Calculated properties

HISS predicts that the (Sn_Si–Vac_O) defect complex in low quartz (SiO2) (net magnetization 0 μB (q = +2), 1 μB (q = +1)) (remark: it has rearranged away from the named sites; one charge is never the lowest (negative U); an unsure charge correction) has a ΔQ (+2/+1) of 16.44 amu^½ Å and a largest single-atom relaxation between charge states +2 and +1 of 1.45 Å.
r2SCAN meta-GGA gives the point defect C_i in 4H-SiC [#186] (N↑ − N↓ equivalent to 2 μB at q = 0 and 1 μB at q = -1, higher-lying local minimum at q = -1) (remark: the spin is unsure) a ΔQ (0/-1) of 0.59 amu^½ Å and a largest single-atom relaxation between charge states 0 and -1 of 0.04 Å.
HISS gives the (Se_Si–O_i) defect complex in Si (net magnetization 1 μB (q = +1), 0 μB (q = 0)) a ΔQ (+1/0) of 1.79 amu^½ Å and a largest single-atom relaxation between charge states +1 and 0 of 0.14 Å.
HSE06 hybrid DFT predicts that Re on Hf's site in monoclinic HfO2 [P21/c] (net spin 1 μB at charge +2 and 2 μB at charge +1) has a ΔQ (+2/+1) of 2.07 amu^½ Å and a largest single-atom relaxation between charge states +2 and +1 of 0.10 Å.
HSE06 hybrid DFT gives interstitial H near the interface of amorphous SiO2 on amorphous InGaZnO4 (model 2) (0.4 Å into the amorphous SiO2 from interface 2, bonded to 1 O at charge +1, bonded to 1 Zn at charge -1) (remark: one site in one model; one charge is only metastable; its depth differs with its charge; this method missed its lab check; includes rebonding) a ΔQ (+1/-1) of 15.0 amu^½ Å.
DD-r2SCAN gives the point defect Zn_Al in AlN (net magnetization 1 μB (q = 0), 0 μB (q = -1)) a ΔQ (0/-1) of 1.83 amu^½ Å and a largest single-atom relaxation between charge states 0 and -1 of 0.20 Å.
r2SCAN meta-GGA predicts that the point defect C_i in beta-Si3N4 (N↑ − N↓ equivalent to 1 μB at q = +1 and 2 μB at q = 0, higher-lying local minimum at q = 0) has a ΔQ (+1/0) of 3.51 amu^½ Å and a largest single-atom relaxation between charge states +1 and 0 of 0.56 Å.
HISS predicts that Mn on Ga's site in InGaZnO4 [P2/m] (with its cations ordered, net spin 4 μB at charge 0 and 5 μB at charge -1) has a ΔQ (0/-1) of 2.73 amu^½ Å and a largest single-atom relaxation between charge states 0 and -1 of 0.26 Å.